Compound, Method, Remark, Calculated insulator band gap [eV]
amorphous Mg₀.₆Sc₀.₄O₁.₂/MoTe₂ monolayer, dielectric-dependent PBE0, a learned potential made the glass; this method failed its lab check, 5.871
amorphous In₀.₈Ti₀.₂O₁.₆/GaN, dielectric-dependent PBE0, a learned potential made the glass, 3.169
amorphous Ge₂Nb₂O₉/WSe₂ monolayer, dielectric-dependent PBE0, a learned potential made the glass; this method failed its lab check, 6.229
amorphous Zn₀.₈B₀.₂O₁.₁/Si, dielectric-dependent PBE0, a learned potential made the glass; this method failed its lab check, 4.204
amorphous Zr1O1.22N0.52 on 4H-SiC, dielectric-dependent PBE0, a learned potential made the glass, 3.941
amorphous Si₀.₆Ti₀.₄O₂/AlGaAs₂, dielectric-dependent PBE0, a learned potential made the glass; this method failed its lab check, 7.066
amorphous Mg₀.₈Hf₀.₂O₁.₂/Si, dielectric-dependent PBE0, a learned potential made the glass; this method failed its lab check, 5.938
amorphous Ti₀.₆Zr₀.₄O₂/4H-SiC, dielectric-dependent PBE0, a learned potential made the glass, 4.970
amorphous Hf₀.₇Si₀.₃O₁.₄₅N₀.₃₆/GaN, dielectric-dependent PBE0, a learned potential made the glass, 5.268
amorphous Ga₀.₉Zn₀.₁O₁.₄₅/InGaAs₂, dielectric-dependent PBE0, a learned potential made the glass; this method failed its lab check, 4.538
amorphous InLaO₃/GaN, dielectric-dependent PBE0, a learned potential made the glass, 3.832
amorphous La₀.₇B₀.₃O₁.₅/GaAs, dielectric-dependent PBE0, a learned potential made the glass; this method failed its lab check, 6.001
amorphous Ti₂Y₂O₇/GaN, dielectric-dependent PBE0, a learned potential made the glass, 5.222
amorphous La₀.₈Ti₀.₂O₁.₆/GaN, dielectric-dependent PBE0, a learned potential made the glass, 5.455
amorphous Tm₂O₃/InP, dielectric-dependent PBE0, a learned potential made the glass; this method failed its lab check; 4f levels left out, 5.656
amorphous Ga₀.₈B₀.₂O₁.₀₉N₀.₂₇/4H-SiC, dielectric-dependent PBE0, a learned potential made the glass, 4.324